compound; case; theory; remark; result
a single W adatom on two layers of pseudomorphic Pd on Cu(100); -; DFT (PBEsol); "not checked against measurements; the adatom is metastable, as it's lower once it enters or rearranges the surface; it may sink or react before it hops; the adatom is partly embedded, or the surface buckles under it; the added element's arrangement is assumed"; hopping diffusion barrier in the easiest direction 0.879 eV
Ge substituting for one Ti atom at a depth of 0.4 Å in Si/Ti-terminated TiSi(210); axes b < c < a; rev-vdW-DF2; -; "height of Ge above the clean surface's top atoms -0.24 Å; displacement of Ge from the lattice site 0.31 Å; distance from Ge to the nearest Si 2.53 Å; distance from Ge to the nearest Ti 2.99 Å; Bader charge of Ge -0.05 e; largest displacement of a host atom 0.19 Å"